compound  case  method  remark  harmonic frequency ω [cm⁻¹]
(101) surface of α-cristobalite SiO2 with 4.9 Q³ silanols/nm²  band of the antisymmetric Si-O stretch of O bonded to two Si (one mode per cell) at the reacting site before the step O-SiMe3* + ZrCl4 → O-ZrCl3* + SiMe3Cl (earlier: SiMe3(NMe2) binds at O-H and loses NMe2 as HNMe2), 1.6 nm² surface cell  PBEsol  such values missed their lab check in r2SCAN+rVV10  1056